compound & space group & case & functional & remark & result \\
\hline
diamond cubic Si & Fd$\bar{3}$m & substitutional gold complexed with substitutional sulfur, charge +1, spin 1, about C3v symmetry, nucleus: Si with 4 Si at 2.35 to 2.36 Å, 5.93 Å from the atom with the most spin, mean of 6 alike & HSE06 & the ground state is unsure & net spin on the atom (in its Voronoi cell) 0.035 electrons; net s spin on the atom (in its PAW sphere) 0.003 electrons; net p spin on the atom (in its PAW sphere) 0.014 electrons; net d spin on the atom (in its PAW sphere) 0.001 electrons \\
a-In$_{2}$O$_{3}$ & - & O atom (bonded to 3 In; 2.95 Å from the defect) at two interstitial H from a split H2 (charge 0; as one H on metal and a hydroxyl; the metals nearest to either H are In at 1.7 Å, In at 2.7 Å, In at 2.8 Å, In at 2.9 Å and In at 3.2 Å) & HSE06 on r²SCAN geometries & such values missed their lab check; a learned potential made the glass; includes a lasting rearrangement of the glass & quadrupole coupling C_Q of ¹⁷O 4.73 MHz \\
Cu at the Σ3 (111)[1-10] symmetric tilt grain boundary in bcc Ta & - & most stable site, one solute atom per 0.76 nm² & r2SCAN & - & shortest Cu-Ta distance from the solute 2.52 Å; Bader charge of the Cu solute -1.05 e; Voronoi volume of the Cu solute 15.4 Å³ \\
rutile GeO$_{2}$ & - & iridium at the germanium position, charge 0, spin 1/2, about D2h symmetry, nucleus: Ge with 6 O at 1.86 to 1.91 Å, 3.46 Å from the atom with the most spin, mean of 4 alike & DD-PBE0 on HSE06 geometries & - & quadrupole coupling eQVzz/h of ⁷³Ge 17.6 MHz; net spin on the atom (in its Voronoi cell) -0.001 electrons \\
clean AlN(10$\bar{1}$0) surface & - & C atom (in C2H6N; bonded to 3 H and N; C-N 1.43 Å) of reacted ZrCp(NMe2)3 (split into C9H17N2Zr (on Al and N) and C2H6N (on Al)), at a coverage of 0.59/nm² & HSE06 ΔSCF on r²SCAN+rVV10 geometries & its lab check passed, but had no case like this; other products may be lower & core-level C 1s binding energy (from the vacuum level of the adsorbate-free surface, calibrated to one measured line) 290.59 eV \\
amorphous In-Ga-O with In:Ga = 2:1 & - & O atom (bonded to 1 In and 2 Ga; 3.65 Å from the defect) at an O vacancy holding one H (charge -1; as H on metal; the missing O was bonded to 1 In and 2 Ga; nearest metals Ga at 1.8 Å, Ga at 2.0 Å, In at 2.4 Å, Ga at 2.8 Å and In at 3.1 Å) & LAK on r²SCAN geometries & such values missed their lab check; a learned potential made the glass; it may ionize in a larger cell; metals trap two of the electrons, and in HSE06 such forms are almost never as stable as charge +1 & quadrupole coupling C_Q of ¹⁷O 6.06 MHz \\
FE Hf$_{0.5}$Zr$_{0.5}$O$_{2}$(001) (Pca2_1) between Si-terminated CoSi$_{2}$(001) plates with no voltage across them & - & 8 cation planes thick, ordered alloy, fluorite-type CoSi2 strained to fit the film, abrupt single-domain model, polarization counted from cubic fluorite, with 1/2 O added and 1/2 H added for each outermost cation at its top interface, polarized away from the top interface, at the interface that the polarization points away from & r²SCAN+rVV10 & not checked against measurements; the electrode is strained by up to 5.1%; an electrode reconstructed & distance from the film's outermost cations to the electrode's first plane 2.95 Å; buckling of the electrode's first plane 0.13 Å; Bader charge of the nearer half of the electrode 10.47 e/nm²; mean Bader charge of the film's outermost H -0.66 e; mean Bader charge of the film's outermost O -1.48 e; greatest height of the film's H beyond its outermost cations 1.51 Å \\
gas-phase abstraction Nb((CH3)3CN)(N(CH3)2)3 + CH3 → Nb((CH3)3CN)(CH3NCH2)(N(CH3)2)2 + CH4 & - & - & ωB97X-D3(BJ) & - & Hirshfeld charge on the Nb in the first product 0.78 e; C-H distance (new bond in the second product) 1.10 Å; C-H Mayer bond order (new bond in the second product) 1.00; Hirshfeld charge on the C in the second product -0.17 e \\
ferroelectric Pca2_1 ZrO$_{2}$(001) film sandwiched between Ti-terminated TiN(111) electrodes under short-circuit conditions & - & 8 cation planes thick, rock-salt TiN strained to fit the film, abrupt single-domain model, polarization counted from cubic fluorite, with 1 O added for each outermost cation at its top interface, polarized away from the top interface, at the interface that the polarization points toward & r²SCAN+rVV10 & not checked against measurements; the film reconstructed here & distance from the film's outermost cations to the electrode's first plane 2.66 Å; buckling of the electrode's first plane 0.17 Å; Bader charge of the nearer half of the electrode 6.00 e/nm²; mean Bader charge of the film's outermost O -1.42 e; greatest height of the film's O beyond its outermost cations 1.52 Å \\
GaN(0001) at an Cl coverage of 3/4 relative to the outermost Ga atoms & - & recoil ejection of Cl from the surface, outward normal impulse on an outermost chlorine atom bound to 1 surface gallium atom, 1.05 nm² simulation cell at 0 K & r²SCAN molecular dynamics & not checked against measurements & outward kinetic energy left to the Cl once it has escaped (estimated after a recoil of 4.642 eV) 0.21 eV; outward kinetic energy left to the Cl once it has escaped (estimated after a recoil of 6.274 eV) 1.86 eV \\
reaction of adsorbed Si$_{2}$H$_{6}$ with adsorbed F to give adsorbed SiH$_{3}$SiH$_{2}$ and adsorbed HF on Ir(211) pre-covered with 12.8 F atoms per nm² & - & 1.09 nm² surface supercell & optB88-vdW//rev-vdW-DF2 & the same calculation in rev-vdW-DF2 missed its lab check on clean surfaces' barriers; the layer rearranges into a higher form than its reference, and a lower one may exist; a pose with a barely broken bond is lower; an adsorbed state may be short-lived; it may split as it lands; an earlier saddle may be higher; the top lies below the separated reactants or products & activation barrier from the separately adsorbed reactants -0.27 eV \\
Si(110) surface with Cl termination & - & neutral S atom on Si's site, surface cell area 1.25 nm² & rev-vdW-DF2//r²SCAN+rVV10 & r2SCAN+rVV10 missed its lab check; includes a rearrangement of the surface; includes the strain of a crowded layer & segregation energy from the sixth atomic layer to the second atomic layer (negative if favourable) -0.23 eV; segregation energy from the sixth atomic layer to the fourth atomic layer (negative if favourable) -0.03 eV; segregation energy from the sixth atomic layer to the top atomic layer, with that site's Cl gone to the gas as ½ Cl2 (negative if favourable) -0.22 eV \\
amorphous In-Zn-O with In:Zn = 2:1 & - & In atom (with a share of the trapped electrons; neighbours O at 2.14, 2.23 and 2.45 Å; H at 1.97 Å; nearest metal In at 3.24 Å; 1.52 Å from the defect) at an O vacancy with one H 3.1 Å away (charge -1; as H on metal; the missing O was bonded to 3 In; the metals nearest to the vacant site are In at 1.5 Å, In at 2.1 Å, In at 2.4 Å, Zn at 2.4 Å and In at 3.6 Å) & LAK on r²SCAN geometries & such values missed their lab check, which had only other elements; a learned potential made the glass; it may ionize in a larger cell; metals trap two of the electrons, and in HSE06 such forms are almost never as stable as charge +1; includes a lasting rearrangement of the glass & quadrupole coupling C_Q of ¹¹⁵In 189 MHz; field-gradient asymmetry η 0.64 \\
clean GaAs(110) surface & - & surface Ga atom (bonded to 3 As, and to N of the adsorbate; 0.1 Å above the adsorbate-free surface's top heavy atom) beside the adsorbed product of the step SiH3(NiPr2) → SiH3* + NiPr2*, at a coverage of 0.74/nm² & r²SCAN+rVV10 & the product may have lower forms & shortest bond length Ga-As 2.43 Å; longest bond length Ga-As 2.62 Å; bond length Ga-N (to the adsorbate) 1.86 Å \\
Tb-doped polar orthorhombic HfO$_{2}$ (Pca2₁) with Tb on 6.25% of cation sites and charge-compensating vacancies on 1.56% of O sites & - & fully relaxed, one Hf$_{30}$Tb$_{2}$O$_{63}$ SQS, lowest unconstrained polarization switching pathway found for 32 f.u. & HSE06 on r²SCAN+rVV10 geometries & not checked against measurements & switching barrier 60.7 meV per formula unit \\
one Cr atom on free-standing pristine monolayer 1H-WSe$_{2}$, at 4% biaxial tension & - & - & rev-vdW-DF2 on r²SCAN+rVV10 geometries & the same calculation in r2SCAN+rVV10 missed its lab check; the top is a crossing of two electronic states & energy relative to the free atom (at the transition state for passing through) -0.55 eV \\
substitutionally Al-doped MgZnO$_{2}$ (Pmc21, 6.25% of Mg sites, 1.3×10²¹ cm⁻³) & - & neutral dopants arranged periodically in an ordered alloy, fixed undoped r2SCAN cell, without spin-orbit interaction & HSE06 on r²SCAN geometries & this method missed its lab check & optical effective mass along a (undoped host with as many electrons in rigid bands) 0.480 m_e; optical effective mass along b (undoped host with as many electrons in rigid bands) 0.496 m_e; optical effective mass along c (undoped host with as many electrons in rigid bands) 0.488 m_e \\
amorphous In-Ga-O with In:Ga = 1:5 & - & Ga atom (bonded to 4 O; to 5 O without the defect; 2.93 Å from the defect) at interstitial H (charge +1; as a hydroxyl; nearest metals Ga at 2.4 Å, Ga at 2.6 Å, Ga at 2.9 Å, Ga at 2.9 Å and In at 3.1 Å) & r2SCAN & not checked against measurements; a learned potential made the glass; includes a lasting rearrangement of the glass; without the cell's charged background, about 0.2 eV higher per unit of positive charge; with the core hole its sign may differ & initial-state Ga 1s binding-energy shift (relative to its element's mean in the defect-free film) -0.18 eV; initial-state Ga 1s binding-energy shift (relative to the same atom without the defect) -0.05 eV \\
vacant N site close to the coherent, pseudomorphic Al$_{0.5}$Ga$_{0.5}$N/GaN(0001) interface & - & 6.1 Å inside Al$_{0.5}$Ga$_{0.5}$N, measured from interface 1 with the Ga-polar (0001) face of GaN, bonded to 2 Al and 2 Ga & HISS & one site in one model; one charge is only metastable; the same calculation in HSE06 missed its lab check & transition level above valence band of GaN (0/-1) 4.10 eV \\
short-circuited W(110)/Hf$_{0.5}$Zr$_{0.5}$O$_{2}$(001)/W(110) capacitor with a polar Pca2_1 film & - & film of 8 cation layers, cation-ordered alloy, lattice-matched bcc W, sharp interfaces and one domain, cubic fluorite as the P = 0 reference, first metal plane of the top electrode made of Ru, P up, toward the top interface & TASK on r²SCAN+rVV10 geometries & the same calculation in HSE06 missed its lab check; an electrode reconstructed & electron barrier (interface that the polarization points away from) 1.96 eV; electron barrier (interface that the polarization points toward) 2.86 eV; hole barrier (interface that the polarization points away from) 3.41 eV; hole barrier (interface that the polarization points toward) 2.50 eV \\
bare Al(111) & - & reaction AlMe2(OiPr) → AlMe(OiPr)* + Me* (dissociative adsorption), 1.10 nm² cell & r²SCAN+rVV10 & - & zero-point correction to the activation barrier (from the adsorbed state) -0.02 eV; zero-point correction to the transition-state energy (relative to the separated reactants) -0.01 eV; zero-point correction to the adsorption energy before reaction 0.01 eV; zero-point correction to the reaction energy (from the separated reactants to the product) 0.00 eV \\
AlN (wurtzite), Be content 8.33% and Ti content 8.33% of cation sites & - & fully relaxed, one Al$_{40}$Be$_{4}$Ti$_{4}$N$_{48}$ SQS, uniform switching through the layered hexagonal (P6_3/mmc) structure & r²SCAN+rVV10 & this method missed its lab check; real films switch at far lower fields & intrinsic coercive field from the path's steepest slope (forward) 21.2 MV/cm; intrinsic coercive field from the path's steepest slope (backward) 21.1 MV/cm \\
InF3(01-12) & - & reaction In* + F* + Hdmae(g) → In(dmae)* + HF(g) (dmae = 2-dimethylaminoethoxide) at a top In atom (originally bonded to 6 F), 1.17 nm² cell & r²SCAN+rVV10 & not checked against measurements & reaction energy of the ligand's uptake -0.78 eV \\
gas-phase ligand transfer Ti(CH$_{3}$CH(CH$_{3}$)O)4 + SiH$_{2}$Cl$_{2}$ -> Ti(CH$_{3}$CH(CH$_{3}$)O)3Cl + SiH$_{2}$ClOCH(CH$_{3}$)$_{2}$ & - & - & r²SCAN-D4//ωB97X-D3(BJ) & not checked against measurements & activation enthalpy at 298 K (from separated reactants, singlet path) -1.8 kJ/mol \\